Simulation summary

With HSE, we obtain for Al0.67Sc0.33N (wurtzite), Ca content 8.33% and Si content 8.33% of cation sites (zero stress, single Al24Sc16Si4Ca4N48 SQS, monodomain state) (remark: not checked against measurements) an elastic stiffness constant C11 of 277 GPa, an elastic stiffness constant C12 of 140 GPa, an elastic stiffness constant C13 of 125 GPa, an elastic stiffness constant C33 of 193 GPa and an elastic stiffness constant C44 of 93 GPa.

With transition-state theory on HSE06-D3(BJ)//r²SCAN+rVV10, we obtain for HfCl4 adsorbed on a full inhibitor layer of benzotriazole (bound by benzotriazole + OH* → C6H4N3* + H2O; 2.1 per nm²) on amorphous SiO2 surface bearing 4.1 OH groups per nm² (lateral cell area: 1.45 nm²) (remark: not checked against measurements; one patch of a glass that a learned potential made; the slab has a lower form; with estimated vibrations) an Arrhenius E_des for intact molecular desorption at 250 °C of 1.19 eV, a decadic logarithm of the molecular desorption rate constant in s⁻¹ at 150 °C of 3.1, a decadic logarithm of the molecular desorption rate constant in s⁻¹ at 250 °C of 5.9 and a decadic logarithm of the molecular desorption rate constant in s⁻¹ at 350 °C of 7.7.